At the DFT-PBEsol level, AgGaO$_2$ (space group P3m1, trigonal) shows an average Fermi velocity of 1.320 10⁵ m/s.